We ran optB88-vdW//rev-vdW-DF2 on the reaction RuO(chd)* → Ru(chd)* + O* on Ru(10-11) (chd: 1,3-cyclohexadiene) (remark: this method puts whole depositions too far uphill) and found that its reaction energy E$_{rxn}$, non-interacting separate adsorbates is -0.33 eV. When the reaction Mo((CH3)3CN)2(N(CH3)2)2* + O* → Mo(CH3C(CH2)(CH3)N)((CH3)3CN)(N(CH3)2)2* + OH* on Mo(321) is calculated with rev-vdW-DF2 (remark: this method puts whole depositions too far uphill), the reaction energy E$_{rxn}$, non-interacting separate adsorbates is -0.43 eV.